Formula & System & Functional & Remark & Result \\
\hline
bare Cu(111) & reaction [C3H2N2]H* + Ru(EtCp)2 → [C3H2N2]Ru(EtCp)* + EtCpH (Ru(EtCp)2 = bis(ethylcyclopentadienyl)ruthenium) at a full inhibitor layer of imidazole (bound by imidazole → C3H3N2* + ½ H2; 6.1 per nm²), 1.48 nm² cell, gas at 10 Pa & transition-state theory on rev-vdW-DF2//r2SCAN+rVV10 & not checked against measurements; from a constrained structure, not a true saddle; with estimated vibrations & log10 of the forward rate constant from the adsorbed state (s⁻¹) at 250 °C -33.3 \\
bare Ru(10-10) & reaction MoCl5 → MoCl4* + Cl*, 0.92 nm² cell & optB88-vdW//r2SCAN+rVV10 & r2SCAN+rVV10 missed its lab check on barriers; its electronic state is in doubt; r2SCAN+rVV10's magnetism here may be an artefact & E_TS − E_IS, with the adsorbed state as initial state (IS) 0.21 eV; saddle-point energy relative to the isolated reactants -6.58 eV \\
bare amorphous Al2O3 surface & tricarbonyl(2,3-dimethylbutadiene)ruthenium adsorbed, in-plane cell area 1.11 nm² & r2SCAN+rVV10 & one patch of a glass that a learned potential made & shortest distance from the molecule's O to the surface's Al 2.09 Å; adsorbate net charge from Bader analysis -0.04 e \\
bare C54-phase TiSi2(001) & reaction C4H9S* → C4H9* + S* at a full inhibitor layer of butanethiol (bound by BuSH → C4H9S* + H*; 5.1 per nm²), in-plane cell area 1.57 nm² & transition-state theory on rev-vdW-DF2//r2SCAN+rVV10 & r2SCAN+rVV10 missed its lab check on layers' densities and losses; the loss may only thin the layer; the product can fall back, so it assumes a further step that takes 1 s; the products may lie far above their lowest places; the slab has a lower form; with estimated vibrations & log10 of the site-normalized net reaction rate in s⁻¹ at 150 °C, with competing channels neglected -5.4; log10 of the site-normalized net reaction rate in s⁻¹ at 250 °C, with competing channels neglected -4.3; log10 of the site-normalized net reaction rate in s⁻¹ at 350 °C, with competing channels neglected -3.6; log10 of the site-normalized net reaction rate in s⁻¹ at 450 °C, with competing channels neglected -3.1 \\
disordered RuO2 layer on Ru(0001), with 3.8 OH per nm² (a model of ruthenium's native oxide) & reaction Ti(NMe2)4 → Ti(NMe2)3* + NMe2* (Ti(NMe2)4 = tetrakis(dimethylamido)titanium), 1.57 nm² supercell, gas pressure 10 Pa & transition-state theory on optB88-vdW//r2SCAN+rVV10 & r2SCAN+rVV10 missed its lab check on sticking probabilities; includes a change of the surface's moments; includes a rearrangement of the surface; its electronic state is in doubt; one patch of a glass that a learned potential made; other bonds change too; with estimated vibrations & log10 of the forward rate constant from the adsorbed state (s⁻¹) at 250 °C -1.9 \\
hydroxylated m-ZrO2(-111) slab carrying 4.5 bridging OH per nm² & tricarbonyl(trimethylenemethane)ruthenium adsorbed on a full inhibitor layer of ethanol (bound by EtOH + OH* → C2H5O* + H2O; 4.5 per nm²), less one molecule per cell,, in-plane cell area 1.33 nm² & transition-state theory on optB88-vdW//r2SCAN+rVV10 & not checked against measurements; with estimated vibrations & activation energy of non-dissociative desorption at 250 °C (Arrhenius) 0.94 eV; common logarithm of k_des in s⁻¹ for the molecularly adsorbed species leaving intact at 150 °C 6.2; common logarithm of k_des in s⁻¹ for the molecularly adsorbed species leaving intact at 250 °C 8.4; common logarithm of k_des in s⁻¹ for the molecularly adsorbed species leaving intact at 350 °C 9.8 \\
bare TiN(100) & reaction 2 C8H17S* → C16H34S* + S* at a full inhibitor layer of 1-octanethiol (bound by OctSH → C8H17S* + ½ H2; 5.6 per nm²), 1.78 nm² cell & transition-state theory on r2SCAN+rVV10 & this method missed its lab check on layers' densities and losses; a higher saddle may lie on the way; other bonds change too; the product can fall back, so it assumes a further step that takes 1 s; the products may lie far above their lowest places; with estimated vibrations & log10 of the site-normalized net reaction rate in s⁻¹ at 150 °C, with competing channels neglected -10.1; log10 of the site-normalized net reaction rate in s⁻¹ at 250 °C, with competing channels neglected -7.9; log10 of the site-normalized net reaction rate in s⁻¹ at 350 °C, with competing channels neglected -6.6; log10 of the site-normalized net reaction rate in s⁻¹ at 450 °C, with competing channels neglected -5.7 \\
SiO2(101) (α-cristobalite, OCH3 coverage 4.9 nm⁻²) & MoCl5 adsorbed, in-plane cell area 1.63 nm² & optB88-vdW//r2SCAN+rVV10 & not checked against measurements & adsorption energy of the intact molecule, negative when bound -0.89 eV \\
bare W(110) & MoCl5 adsorbed on a full inhibitor layer of FC6H4NH2 (bound by FC6H4NH2 → C6H5NF* + ½ H2; 2.7 per nm²), less one molecule per cell,, 1.48 nm² cell & transition-state theory on optB88-vdW//r2SCAN+rVV10 & not checked against measurements; with estimated vibrations & activation energy of non-dissociative desorption at 400 °C (Arrhenius) 4.31 eV; common logarithm of k_des in s⁻¹ for the molecularly adsorbed species leaving intact at 250 °C -22.9; common logarithm of k_des in s⁻¹ for the molecularly adsorbed species leaving intact at 400 °C -13.6; common logarithm of k_des in s⁻¹ for the molecularly adsorbed species leaving intact at 550 °C -7.8 \\
bare molybdenum(110) & reaction MoCl5 → MoCl4* + Cl* at a full inhibitor layer of pinacolborane (bound by HBpin → BC6H12O2* + ½ H2; 2.6 per nm²), less one molecule per cell,, in-plane cell area 1.54 nm² & r2SCAN+rVV10 & not checked against measurements; other bonds change too & reaction energy with the products still adsorbed, referenced to the separated reactants -7.91 eV \\
a-WO3 surface (4.1 OH nm⁻²) representing the native oxide of tungsten & reaction O-H* + Mo(PhEt)2 → O-Mo(PhEt)(PhEt·H)* (Mo(PhEt)2 = bis(ethylbenzene)molybdenum), in-plane cell area 1.46 nm² & rev-vdW-DF2//r2SCAN+rVV10 & not checked against measurements; one patch of a glass that a learned potential made; the path runs on past a lower product & reaction energy with the products still adsorbed, referenced to the separated reactants -0.90 eV \\
a-HfO2 slab with 6.7 surface OH per nm² & reaction O-H* + InMe3 → O-InMe2* + CH4 (InMe3 = trimethylindium) at a full inhibitor layer of butanethiol (bound by BuSH + OH* → C4H9S* + H2O; 3.3 per nm²), 1.19 nm² supercell, gas pressure 10 Pa & transition-state theory on HSE06-D3(BJ)//r2SCAN+rVV10 & not checked against measurements; one patch of a glass that a learned potential made; with estimated vibrations & log10 of the site-normalized net reaction rate in s⁻¹ at 150 °C, with competing channels neglected 1.2; log10 of the site-normalized net reaction rate in s⁻¹ at 250 °C, with competing channels neglected 0.6; log10 of the site-normalized net reaction rate in s⁻¹ at 350 °C, with competing channels neglected 0.2 \\
hydroxylated (0001) face of hexagonal wurtzite ZnO with OH in bridging positions at 5.6 groups per nm² & reaction [C6H6N]* + MoO2Cl2 → Cl* + [C6H6N]MoO2Cl at a full inhibitor layer of aniline (bound by aniline + OH* → C6H6N* + H2O; 4.9 per nm²), in-plane cell area 1.44 nm² & optB88-vdW//r2SCAN+rVV10 & not checked against measurements; other bonds change too; the polar slab has an unscreened field & energy of the separated products relative to the separated reactants -0.62 eV \\
(0001)-oriented β-Si3N4 surface exposing 6.0 Si-H sites/nm² and 6.0 NH sites/nm² & tricarbonyl(2,3-dimethylbutadiene)ruthenium adsorbed, 1.50 nm² supercell, gas pressure 10 Pa & transition-state theory on rev-vdW-DF2//r2SCAN+rVV10 & not checked against measurements & log₁₀ of the equilibrium fractional surface coverage of the undissociated molecule at 250 °C, reactions excluded -9.8 \\
Co native oxide surface model: wurtzite CoO(0001), 5.7 OH/nm², all bridging & HfCl4 adsorbed on a full inhibitor layer of butanethiol (bound by BuSH + OH* → C4H9S* + H2O; 5.7 per nm²), less one molecule per cell,, 1.40 nm² supercell, gas pressure 10 Pa & transition-state theory on rev-vdW-DF2//r2SCAN+rVV10 & not checked against measurements; this method nearly closes the oxide's gap; with estimated vibrations & log₁₀ of the equilibrium fractional surface coverage of the undissociated molecule at 250 °C, reactions excluded -8.6 \\
Si0.5Ge0.5(100)-(2×1), with one H on each dimer atom & reaction Ge-H* + MoCl5 → Ge-MoCl4* + HCl, 1.22 nm² cell, gas at 10 Pa & transition-state theory on optB88-vdW//r2SCAN+rVV10 & r2SCAN+rVV10 missed its lab check on sticking probabilities; one random arrangement of the alloy & log10 of the site-normalized net reaction rate in s⁻¹ at 150 °C, with competing channels neglected 3.7; log10 of the site-normalized net reaction rate in s⁻¹ at 250 °C, with competing channels neglected 3.0; log10 of the site-normalized net reaction rate in s⁻¹ at 350 °C, with competing channels neglected 2.5; log10 of the site-normalized net reaction rate in s⁻¹ at 450 °C, with competing channels neglected 2.2 \\
2×1 reconstruction of Si(100) with one OH and one H coadsorbed on each dimer and OH at the same end of every dimer in a row & reaction Si-H* + MoCl5 → Si-Cl* + MoHCl4 at a full inhibitor layer of (dimethylamino)trimethylsilane (bound by SiMe3(NMe2) + H* → SiC3H9* + C2H7N; 3.4 per nm²), less one molecule per cell,, 1.18 nm² supercell, gas pressure 10 Pa & transition-state theory on rev-vdW-DF2//r2SCAN+rVV10 & not checked against measurements; an electron may have moved between the precursor and the surface; an unconfirmed saddle; with estimated vibrations & Arrhenius parameter E_a for the rate constant from the adsorbed state at 400 °C 1.44 eV; log10 of the forward rate constant from the adsorbed state (s⁻¹) at 400 °C 1.5 \\
bare iridium(111) & reaction RuCp2 → Ru(C5H5)* + C5H5* (RuCp2 = bis(cyclopentadienyl)ruthenium), 1.02 nm² supercell, gas pressure 10 Pa & transition-state theory on rev-vdW-DF2//r2SCAN+rVV10 & this method missed its lab check on sticking probabilities; crowded by its periodic images; from a constrained structure, not a true saddle; the adsorbed molecule has a nearly broken bond; with estimated vibrations & log10 of the forward rate constant from the adsorbed state (s⁻¹) at 250 °C -1.4 \\
clean c-TaN(100), distorted & reaction SiMe3(NMe2) → SiMe3* + NMe2* (SiMe3(NMe2) = (dimethylamino)trimethylsilane), 1.54 nm² supercell, gas pressure 10 Pa & transition-state theory on rev-vdW-DF2//r2SCAN+rVV10 & this method missed its lab check on sticking probabilities; a structure isn't fully relaxed; its electronic state is in doubt; the ideal slab's distortion is peculiar to this cell; the saddle may be that of another motion & log10 of the forward rate constant from the adsorbed state (s⁻¹) at 250 °C 8.1 \\
bare NiAl(110) slab & methoxo(methyl)bis(methylcyclopentadienyl)hafnium adsorbed, in-plane cell area 0.92 nm² & transition-state theory on optB88-vdW//r2SCAN+rVV10 & not checked against measurements & activation energy of non-dissociative desorption at 250 °C (Arrhenius) 1.19 eV; common logarithm of k_des in s⁻¹ for the molecularly adsorbed species leaving intact at 150 °C 5.7; common logarithm of k_des in s⁻¹ for the molecularly adsorbed species leaving intact at 250 °C 8.4; common logarithm of k_des in s⁻¹ for the molecularly adsorbed species leaving intact at 350 °C 10.2; common logarithm of k_des in s⁻¹ for the molecularly adsorbed species leaving intact at 450 °C 11.5 \\
bare Co(0001) & reaction Ru(EtCp)2 → Ru(EtCp)* + EtCp* (Ru(EtCp)2 = bis(ethylcyclopentadienyl)ruthenium) at a full inhibitor layer of butylphosphonic acid (bound by BuPO3H2 → PC4H10O3* + ½ H2; 5.4 per nm²), 1.47 nm² cell & optB88-vdW//r2SCAN+rVV10 & not checked against measurements; a surface atom is drawn up, over an unknown barrier; the top may be a constrained point on the way into the layer & saddle-point energy relative to the isolated reactants 4.36 eV; ΔE_TS, inhibited minus uninhibited surface, each at its best site 4.81 eV \\
bare tetragonal W2N(001), of the β-Mo2N type & HfCl4 adsorbed, 1.46 nm² cell & transition-state theory on rev-vdW-DF2//r2SCAN+rVV10 & not checked against measurements; its electronic state is in doubt; the slab has a lower form & activation energy of non-dissociative desorption at 250 °C (Arrhenius) 3.90 eV; common logarithm of k_des in s⁻¹ for the molecularly adsorbed species leaving intact at 150 °C -27.7; common logarithm of k_des in s⁻¹ for the molecularly adsorbed species leaving intact at 250 °C -18.8; common logarithm of k_des in s⁻¹ for the molecularly adsorbed species leaving intact at 350 °C -12.8; common logarithm of k_des in s⁻¹ for the molecularly adsorbed species leaving intact at 450 °C -8.5 \\
OH/4H-SiC(0001) (one OH on every first-layer Si) & reaction Mo(PhEt)2 → Mo(PhEt)* + PhEt (Mo(PhEt)2 = bis(ethylbenzene)molybdenum), 0.98 nm² supercell, gas pressure 10 Pa & transition-state theory on HSE06-D3(BJ)//r2SCAN+rVV10 & r2SCAN+rVV10 missed its lab check on sticking probabilities; a lower path may exist; an electron probably moves on adsorption; crowded by its periodic images; its electronic state is in doubt; on the hexagonally stacked one of this polytype's two terraces; the path was followed in a higher electronic state; the saddle covers only part of the step; the saddle may be that of another motion & log10 of the site-normalized net reaction rate in s⁻¹ at 150 °C, with competing channels neglected -18.4; log10 of the site-normalized net reaction rate in s⁻¹ at 250 °C, with competing channels neglected -15.1; log10 of the site-normalized net reaction rate in s⁻¹ at 350 °C, with competing channels neglected -12.8; log10 of the site-normalized net reaction rate in s⁻¹ at 450 °C, with competing channels neglected -11.1 \\
amorphous MoO3 surface bearing 4.1 OH groups per square nanometer, a model of the native oxide on Mo metal & reaction Mo(C6H6)2 → C12H11Mo* + H* (by C-H scission, and then H2O leaves to the gas, taking the surface's OH with it), 1.46 nm² supercell, gas pressure 10 Pa & transition-state theory on rev-vdW-DF2//r2SCAN+rVV10 & not checked against measurements; a structure isn't fully relaxed; one patch of a glass that a learned potential made; other bonds change too; the path was followed in a higher electronic state & Arrhenius activation energy of the gaseous product's desorption step, 250 °C 0.77 eV; log10 of the rate coefficient for desorption of the gaseous product in s⁻¹ at 250 °C 9.6 \\